Computed values

Compound & Space group & System & Theory & Remark & Result \\
\hline
MoZrNbN$_2$ & R3m, no. 160 & - & PET-OMat-S (machine-learned potential) & - & volume 12.8 Å³/atom \\
LaZnGeI & R$\bar{3}$m, no. 166 & under biaxial strain of +3.6% in the (0001) plane, other dimensions fixed & r2SCAN+D3(BJ) & - & energy relative to the unstrained cell 22.99 meV/atom; mean in-plane stress, positive in tension 3.320 GPa \\
Bi$_3$Sb$_2$Se & Immm, no. 71 & - & PET-OMAD-S (machine-learned potential) & - & lowest optical phonon at the zone centre (negative if imaginary) -45.95 cm⁻¹ \\
CoAl$_2$ & I4/mmm, no. 139 & - & HISS & doubtful: differences from other cells or methods may come from unequal k-meshes, smearings or other settings & elastic constant C11 56.99 GPa; elastic constant C12 331.4 GPa; elastic constant C13 126.0 GPa; elastic constant C33 239.2 GPa; elastic constant C44 169.3 GPa \\
ordered In$_{0.2}$Al$_{0.8}$As$_{0.2}$Sb$_{0.8}$ & Imm2, no. 44 & in the unit cell of GaAl$_4$AsSb$_4$ & DFT (PBEsol) & - & computed band gap 1.01 eV \\
FrK$_2$AgAu$_2$Bi$_2$ & C2/m, no. 12 & - & DFT (PBEsol) & - & volume 32.3 Å³/atom \\
La$_2$RhIn$_4$Ge$_2$ & I4/mmm, no. 139 & - & MACE-MPA-0 (machine-learned potential) & - & elastic constant C44 30.04 GPa; Poisson's ratio (Hill average) 0.275; longitudinal speed of sound in a polycrystal 3.824 km/s; transverse speed of sound in a polycrystal 2.130 km/s; elastic Debye temperature 242.0 K \\
SrSiOSe$_2$ & P2$_1$2$_1$2$_1$, no. 19 & - & r2SCANh & - & volume 23.6 Å³/atom \\